Calculated properties

According to transition-state theory on HSE06-D3(BJ)//r2SCAN+rVV10, the reaction Mo(CO)6 → Mo(CO)5* + CO at a full inhibitor layer of CF3COOH (bound by CF3COOH + OH* → C2O2F3* + H2O; 3.4 per nm²) on amorphous SiO2 film surface with an areal OH density of 4.1/nm² (supercell area 1.45 nm², p_gas = 10 Pa) (remark: not checked against measurements; an unconfirmed saddle; one patch of a glass that a learned potential made; the slab has a lower form; with estimated vibrations) has a log10 of the net rate per site in s⁻¹, ignoring competing reactions (150 °C) of -16.1, a log10 of the net rate per site in s⁻¹, ignoring competing reactions (250 °C) of -13.1 and a log10 of the net rate per site in s⁻¹, ignoring competing reactions (350 °C) of -11.0.